Task: estimate the vdW-DF-cx result for an ultrathin sheet of MoO3-II in P21/m (1 layer thick).
Answer: ΔE_f -1.97 eV atom⁻¹

Task: estimate the PBEsol result for Al4N3P in P3m1.
Answer: ΔE_f -1.01 eV atom⁻¹

Task: estimate the PBEsol result for TiSiO4 in Cmmm (remark: doubtful: it includes the strain energy of another functional's geometry).
Answer: ΔE_f -2.96 eV atom⁻¹

Task: estimate the PBE result for ZrSeTe in R3m (remark: doubtful: it includes the strain energy of another functional's geometry).
Answer: ΔE_f -0.99 eV atom⁻¹

Task: estimate the PET-OMAD-S (machine-learned potential) result for ordered CdAs1.5P0.5 in C2.
Answer: ΔE_f -0.05 eV atom⁻¹

Q: What does rev-vdW-DF2 give for MoTeSe in C2/m?
A: The ΔE_f is -0.46 eV atom⁻¹.

Q: What does PBE give for PdTeS in Pca21 (remark: doubtful: it includes the strain energy of another functional's geometry)?
A: The ΔE_f is -0.19 eV atom⁻¹.

Task: estimate the PBE result for Cs2SiSe3 in C2/m (remark: doubtful: it includes the strain energy of another functional's geometry).
Answer: ΔE_f -1.01 eV atom⁻¹

Q: What does PBEsol give for Ni5CoFe4Ru2 in I4mm?
A: The ΔE_f is 0.04 eV atom⁻¹.

Q: What does r2SCAN give for Ni2IrCoTi4Si4 in Pm?
A: The ΔE_f is -0.88 eV atom⁻¹.

Q: What does rev-vdW-DF2 give for an ultrathin sheet of PtSnSe4 in P2/m (1 layer thick) (remark: doubtful: it includes the strain energy of another functional's geometry)?
A: The ΔE_f is -0.25 eV atom⁻¹.

Task: estimate the LDA result for ordered Cs0.5Rb0.5O3Cl in R3m (remark: doubtful: it includes the strain energy of another functional's geometry).
Answer: ΔE_f -1.05 eV atom⁻¹